DFT results

When Mg diffusion along the Σ17 (410)[001] symmetric tilt grain boundary in fcc Cu is calculated with DFT-PBEsol (remark: the same calculation in r2SCAN missed its lab check), the energy of the substitutional Mg above the most stable state of Mg there is 0.00 eV, the energy of the pair of substitutional Mg and a vacancy on Cu sites above the most stable state of Mg there is 0.48 eV and the energy of the Mg interstitial or interstitialcy above the most stable state of Mg there is 0.35 eV.